In11VMo12O48 in Cmmm was studied in HSE06, where its energy of formation equals -1.80 eV per atom.